rev-vdW-DF2 run on elementary step HCOOH* + * → HCO* + OH* on Ir(100) finished: C-O bond length in the transition state (breaking bond) = 1.87 Å, magnitude of the TS imaginary frequency with the slab atoms held fixed = 272 1/cm, Q_ads^TS (Bader, net) = -0.53 e, zero-point energy correction to the forward activation energy = -0.04 eV
rev-vdW-DF2 run on decomposition of *CH₃OH to *CH₃ and *OH on CH₂CHCH₂-modified Rh(111) (CH₂CHCH₂ coverage 3.0 nm⁻²), 1.01 nm² cell (remark: a lower path, on which other bonds change too, may exist) finished: C-O bond length in the transition state (breaking bond) = 1.95 Å, magnitude of the TS imaginary frequency with the slab atoms held fixed = 593 1/cm, Q_ads^TS (Bader, net) = -0.20 e, zero-point energy correction to the forward activation energy = -0.09 eV